Calculated properties

r2SCAN run on MgV36Rh17C18 (P-6m2) finished: shear modulus = 101 GPa, Young's modulus = 267 GPa
r2SCAN run on Ag7Al (P4/mmm) finished: shear modulus = 30 GPa, Young's modulus = 83 GPa
r2SCAN+D4 run on CdGe15Si16S48 (P1) finished: shear modulus = 13 GPa, Young's modulus = 32 GPa
r2SCAN run on SmSF (P4/nmm) finished: shear modulus = 58 GPa, Young's modulus = 149 GPa
r2SCAN run on PbAu3O6 (C2/m) finished: shear modulus = 30 GPa, Young's modulus = 80 GPa
r2SCAN run on PaOs (Cmcm) finished: shear modulus = 29 GPa, Young's modulus = 82 GPa
r2SCAN+rVV10 run on PdTiTe2 (P-3m1) finished: shear modulus = 34 GPa, Young's modulus = 91 GPa
r2SCAN+rVV10 run on IrAl31Sb8As24 (R3m) finished: shear modulus = 38 GPa, Young's modulus = 98 GPa
r2SCAN run on CaIrZn2 (Pnma) finished: shear modulus = 26 GPa, Young's modulus = 69 GPa
r2SCAN run on K2Pd2Sn (P-3m1) finished: shear modulus = 5 GPa, Young's modulus = 14 GPa
r2SCAN run on Sc5S7 (P-1) finished: shear modulus = 48 GPa, Young's modulus = 118 GPa
r2SCAN run on Mg3Rh3Ga (Cmmm) finished: shear modulus = 57 GPa, Young's modulus = 144 GPa